DFT results

[WC] PbPdS (Pca21): near-Fermi-level density of states (DOS, window half-width ≈ 0.4 eV) = 0.304 states/eV per atom